Simulation summary

With MS2, we obtain for Ba2TlPCl2 (P-6m2) ((0001) biaxial strain, ε = +1.5%) (remark: doubtful) a hole mass (harmonic mean over directions) of 3.123 m_e.